| formula | space group | system | functional | result |
|---|---|---|---|---|
| CaAuZn2Ge | I4mm | - | DFT-r2SCAN | density of states within about 0.2 eV of the Fermi level 0.299 states/eV per atom; Drude plasma energy (mean over directions) 5.704 eV; Drude plasma energy (in the basal plane) 4.917 eV; Drude plasma energy (along c) 7.019 eV; resistivity times mean free path, ρλ (mean over directions) 14.57 10⁻¹⁶ Ω m²; resistivity times mean free path, ρλ (in the basal plane) 17.57 10⁻¹⁶ Ω m² |
| Ba2IrO4 | I4/mmm | +1.2% shear strain between [100] and [001] | rMS-RPBEl | density of states within about 0.2 eV of the Fermi level 0.550 states/eV per atom; energy relative to the unstrained cell 0.265 meV/atom; shear stress 0.505 GPa |